First-principles data

Within GGA-PBEsol, a (101) film of VPd3Cu2 (about 13 Å thick ({301} on the underlying tetragonal axes), with Zn for the outermost Cu) is found to have a density of states within about 0.2 eV of the Fermi level of 0.711 states/eV per atom.

Within MVS, the Si2CGe(010) surface [No. 12] (5.3 Å film) is found to have a density of states within about 0.2 eV of the Fermi level of 0.258 states/eV per atom.

the Mg2RhAu(110) surface [No. 123] (9.1 Å film) was studied in WC, where its density of states within about 0.2 eV of the Fermi level equals 0.385 states/eV per atom.

BaPtZn3 [No. 107] was studied in HSE, where its density of states within about 0.2 eV of the Fermi level equals 0.422 states/eV per atom.

Within DFT-LDA, the (10-10) surface of Li2NbF6 [P-31m] (12.8 Å film) is found to have a density of states within about 0.2 eV of the Fermi level of 1.488 states/eV per atom.

The (101) surface of HfZr4Zn [P4/mmm] (12.2 Å film) was studied in GGA-PBEsol, where its density of states within about 0.2 eV of the Fermi level equals 1.324 states/eV per atom.

The (110) surface of Zr2MnRh [P4/mmm] (11.3 Å film) was studied in GGA-PBEsol, where its density of states within about 0.2 eV of the Fermi level equals 0.767 states/eV per atom, its spin polarisation near the Fermi level equals -41.07 % and its largest spin moment on one atom equals 2.415 μB.

Within GGA-PBEsol, the Ti4AuC2As(11-20) surface [No. 187] (6.2 Å film) is found to have a density of states within about 0.2 eV of the Fermi level of 0.653 states/eV per atom.

Within r2SCAN-L, RhPt5 [No. 65] is found to have a density of states within about 0.2 eV of the Fermi level of 1.871 states/eV per atom.

Within GGA-PBEsol, the Ru2CoNi(11-20) surface [No. 187] (6.5 Å film) is found to have a density of states within about 0.2 eV of the Fermi level of 1.505 states/eV per atom, a spin polarisation near the Fermi level of 6.44 % and a largest spin moment on one atom of 1.635 μB.

Within GGA-PBEsol, a (10-11) film of Ta6Al7 (about 13 Å thick) is found to have a density of states within about 0.2 eV of the Fermi level of 0.641 states/eV per atom.

A (100) film of ScNi2B2C (about 8 Å thick (on the ordered crystal's own axes), with Pd for the outermost Ni) was studied in WC, where its density of states within about 0.2 eV of the Fermi level equals 0.541 states/eV per atom.

the ZrPd4Al3(10-10) surface [No. 166] (6.3 Å film) was studied in HSEsol, where its density of states within about 0.2 eV of the Fermi level equals 0.391 states/eV per atom.

the V3Ru2(110) surface [No. 123] (8.4 Å film) was studied in r2SCAN+rVV10, where its density of states within about 0.2 eV of the Fermi level equals 1.009 states/eV per atom.

Within r2SCAN+D3(BJ)-ATM, CaIr2SiGe [No. 129] is found to have a density of states within about 0.2 eV of the Fermi level of 0.447 states/eV per atom.

the Ir8Rh2Co(100) surface [No. 12] (13.2 Å film) was studied in r2SCAN+rVV10, where its density of states within about 0.2 eV of the Fermi level equals 1.114 states/eV per atom, its spin polarisation near the Fermi level equals -11.34 % and its largest spin moment on one atom equals 2.033 μB.

Within r²SCAN, the Co3PtNi3(0001) surface [No. 176] (10.2 Å film) is found to have a density of states within about 0.2 eV of the Fermi level of 0.989 states/eV per atom, a spin polarisation near the Fermi level of -67.75 % and a largest spin moment on one atom of 2.119 μB.

Within GGA-PBEsol, the Mg2PdAl(0001) surface [No. 194] (17.2 Å film) is found to have a density of states within about 0.2 eV of the Fermi level of 0.317 states/eV per atom.

the CrFe2Pd8(001) surface [No. 12] (11.6 Å film) was studied in rMS-RPBEl (remark: not the ground state), where its density of states within about 0.2 eV of the Fermi level equals 0.845 states/eV per atom, its spin polarisation near the Fermi level equals -6.00 % and its largest spin moment on one atom equals 3.482 μB.

Within DFT-LDA, a sheet of ZrVS2Se2 [P2/m] (1 layer) is found to have a density of states within about 0.2 eV of the Fermi level of 0.653 states/eV per atom, a spin polarisation near the Fermi level of 75.34 % and a largest spin moment on one atom of 0.891 μB.

Within r2SCAN+SOC, the LaIrRhSb2(100) surface [No. 129] (6.8 Å film) is found to have a density of states within about 0.2 eV of the Fermi level of 0.737 states/eV per atom.

A (110) film of ZrPd2In (about 9 Å thick, with Cd for the outermost In) was studied in HSE, where its density of states within about 0.2 eV of the Fermi level equals 0.409 states/eV per atom.

Within SCAN+rVV10, the MgVN2(11-20) surface [No. 166] (8.7 Å film) is found to have a density of states within about 0.2 eV of the Fermi level of 0.231 states/eV per atom, a spin polarisation near the Fermi level of 84.94 % and a largest spin moment on one atom of 1.107 μB.

Within HSE, the SrLaAu3(001) surface [No. 63] (6.9 Å film) is found to have a density of states within about 0.2 eV of the Fermi level of 0.603 states/eV per atom.

the La2Ru2Ga2C(100) surface [No. 12] (12.9 Å film) was studied in GGA-PBEsol, where its density of states within about 0.2 eV of the Fermi level equals 0.636 states/eV per atom.

Within HSE, the SrCo2Sb2(101) surface [No. 139] (12.0 Å film) is found to have a density of states within about 0.2 eV of the Fermi level of 0.183 states/eV per atom, a spin polarisation near the Fermi level of 25.75 % and a largest spin moment on one atom of 1.950 μB.

Within GGA-PBEsol, Au2In [No. 36] is found to have a density of states within about 0.2 eV of the Fermi level of 0.295 states/eV per atom, a shear modulus (Hill average) of 23.35 GPa, a Young's modulus (Hill average) of 65.19 GPa, a Poisson's ratio (Hill average) of 0.396, a longitudinal speed of sound in a polycrystal of 3.034 km/s and a transverse speed of sound in a polycrystal of 1.258 km/s.

Within HSE, the TlFeSe2(100) surface [No. 12] (10.3 Å film) (remark: not the ground state; doubtful) is found to have a density of states within about 0.2 eV of the Fermi level of 0.266 states/eV per atom.

Within r²SCAN, a (001) film of SrMg6La5 (about 8 Å thick ({110} on the underlying cubic axes), with Nd for the outermost La) (remark: doubtful) is found to have a density of states within about 0.2 eV of the Fermi level of 1.568 states/eV per atom.

the BaMg2AgSi(100) surface [No. 107] (4.5 Å film) was studied in HSEsol, where its density of states within about 0.2 eV of the Fermi level equals 0.397 states/eV per atom.

the AgAl(001) surface [No. 227] (6.0 Å film) was studied in GGA-PBEsol (remark: doubtful), where its density of states within about 0.2 eV of the Fermi level equals 0.343 states/eV per atom.

the L12 AgCu3(111) surface [No. 221] (8.6 Å film) was studied in GGA-PBEsol, where its density of states within about 0.2 eV of the Fermi level equals 0.275 states/eV per atom.